Compound, Space group, Functional, Result
PdO2, Fd-3m, DD-r2SCANH with spin-orbit coupling, calculated band gap 2.99 eV
CdSe (111) surface, Pa-3, r²SCAN, surface energy 0.34 J/m2
CuAl2O4, I41/amd, r2SCAN+U, net moment 0.00 μB/atom
Ga3AsSe2, P3m1, DD-RSH-CAM with spin-orbit coupling, calculated band gap 1.32 eV